Computed values

formula & symmetry & system & functional & result \\
\hline
tetragonal YNi$_2$GeP & I4mm & - & PET-OMat-S (machine-learned potential) & lowest optical-branch frequency at the BZ center (negative for an imaginary mode) 94.91 cm^-1 \\
tetragonal Ba$_2$HfSe$_4$ & I4/mmm & +0.5% biaxial strain in the (001) plane & hybrid DFT (HSE06) & lowest optical-branch frequency at the BZ center (negative for an imaginary mode) 19.48 cm^-1 \\
cubic Zn$_4$OTe$_3$ & P-43m & +3% biaxial strain in the (001) plane, other dimensions held & hybrid DFT (HSE06) & lowest optical-branch frequency at the BZ center (negative for an imaginary mode) 53.48 cm^-1 \\
tetragonal RePt$_8$ & I4/mmm & - & DFT (r2SCAN) & lowest optical-branch frequency at the BZ center (negative for an imaginary mode) 77.89 cm^-1 \\
hexagonal HfAg$_2$ & P6/mmm & - & optB86b-vdW & lowest optical-branch frequency at the BZ center (negative for an imaginary mode) 50.04 cm^-1 \\
Sb3GaP4 & P3m1 & on the lattice of In3GaP4 & MACE-MPA-0 (machine-learned potential) & lowest optical-branch frequency at the BZ center (negative for an imaginary mode) -46.35 cm^-1 \\
trigonal SrNiSeO$_6$ & P312 & at 4 GPa & SG4 & lowest optical-branch frequency at the BZ center (negative for an imaginary mode) 134.3 cm^-1 \\
hexagonal Y$_2$CN$_2$O$_2$ & P6$_3$/mmc & - & DFT (r2SCAN) & lowest optical-branch frequency at the BZ center (negative for an imaginary mode) 19.42 cm^-1; ε$_∞$ (isotropic average) 3.795; static refractive index n(0) averaged over directions 1.948; birefringence n$_∥$ − n$_⊥$ relative to the optic axis 0.285 \\